At the SOGGA level, a (010)-oriented film of WIrCo2 (t_film ≈ 9 Å, surface ∥ parent {10-10}_hex) shows a magnetization M of 0.2 μB per atom.

According to r²SCAN, Zr2TiAl (space group No. 225) has a magnetization M of 0.6 μB per atom.

According to OFR2, Co8AlB3 (space group P422) has a magnetization M of 0.8 μB per atom.

According to HISS, MnPt4Zn3 (space group Pmmm) has a magnetization M of 0.6 μB per atom.

According to r²SCAN, a (100)-oriented surface of CoTi2S4 (space group No. 12) (film 16.4 angstroms in thickness) has a magnetization M of 0.3 μB per atom.

According to r²SCAN+rVV10, a (010)-oriented surface of La3FeAu (space group No. 12) (film 3.8 angstroms in thickness) has a magnetization M of 0.0 μB per atom.

At the HSE06 level, a (101)-oriented surface of Mn3B2 (space group No. 127) (film 3.8 angstroms in thickness) shows a magnetization M of 1.8 μB per atom.

At the PBEsol level, a (110)-oriented surface of MnNi3Ga (space group No. 15) (film 7.8 angstroms in thickness) shows a magnetization M of 0.8 μB per atom.

At the HSE06 level, vanadium(IV) oxide (space group No. 12) shows a magnetization M of 0.3 μB per atom.

At the HSE06 level, a (001)-oriented surface of VGe2O6 (space group No. 15) (film 10.4 angstroms in thickness) shows a magnetization M of 0.1 μB per atom.

According to PBEsol, a (001) film of NiCu (about 8 Å thick ({10-11} on the underlying hexagonal axes), with Pt for the outermost Cu) has a magnetization M of 0.2 μB per atom.

According to MS-B86bl, the (110) surface of Cr3Pd2 (space group I4/mmm) (5.9 Å film) (remark: doubtful) has a magnetization M of 1.4 μB per atom.

According to r²SCAN, a (111)-oriented surface of dicesium uranium hexabromide (space group No. 225) (film 6.4 angstroms in thickness) has a magnetization M of 0.2 μB per atom.

At the TM level, the (110) surface of CoNi4 (space group I4/m) (3.9 Å film) shows a magnetization M of 1.0 μB per atom.

According to HSE06, a (100)-oriented surface of Co3PtNi2 (space group No. 12) (film 11.4 angstroms in thickness) has a magnetization M of 1.4 μB per atom.

According to HSE06, a freestanding sheet of CrGaSe3 (space group No. 36) (thickness of 2 layers) has a magnetization M of 0.6 μB per atom.

According to r²SCAN, BaV2CoO8 (space group No. 147) has a magnetization M of 0.4 μB per atom.

At the PBEsol+SOC level, a (101)-oriented surface of TaCo5Al4 (space group No. 123) (film 8.2 angstroms in thickness) shows a magnetization M of 0.2 μB per atom.

According to r²SCAN, Fe3InSn2 (space group No. 65) (remark: not the ground state) has a magnetization M of 1.1 μB per atom.

At the r²SCAN level, MnFe2Ni3 (space group P4/mmm) shows a magnetization M of 1.8 μB per atom.

At the vdW-DF2 level, the (001) surface of Cs2PuO2Cl4 (space group C2/m) (5.9 Å film) shows a magnetization M of 0.2 μB per atom.

At the PBEsol level, a (001)-oriented surface of Gd2SCl4 (space group No. 15) (film 6.8 angstroms in thickness) shows a magnetization M of 2.0 μB per atom.

According to LDA, Hf6MnAs2 (space group P-62m) has a magnetization M of 0.1 μB per atom.

According to r²SCAN, a (100)-oriented surface of EuNiGe3 (space group No. 107) (film 4.3 angstroms in thickness) has a magnetization M of 1.4 μB per atom.

At the PBEsol level, a (11-20)-oriented surface of Ni3Cu (space group No. 166) (film 7.4 angstroms in thickness) shows a magnetization M of 0.5 μB per atom.

At the PBEsol level, a (101)-oriented surface of Sc2ZrCo3 (space group No. 123) (film 11.8 angstroms in thickness) shows a magnetization M of 0.1 μB per atom.

At the r²SCAN+D3(BJ) level, a sheet of Li2RuBr6 (space group P-31m) (2 layers) shows a magnetization M of 0.2 μB per atom.

According to PBEsol, TiV3O8 (space group No. 71) has a magnetization M of 0.2 μB per atom.

At the r²SCAN level, a (100) film of ScNiC2 (about 8 Å thick, with Cu for the outermost Ni) shows a magnetization M of 0.1 μB per atom.

At the r²SCAN level, MnFe3Ni (space group No. 160) shows a magnetization M of 2.5 μB per atom.

According to HSE06, a (11-20)-oriented surface of La2FeSnO6 (space group No. 148) (film 11.6 angstroms in thickness) (remark: not the ground state) has a magnetization M of 0.3 μB per atom.

At the r²SCAN level, a (11-20)-oriented surface of cobalt monoaluminide (space group No. 156) (film 6.7 angstroms in thickness) shows a magnetization M of 0.8 μB per atom.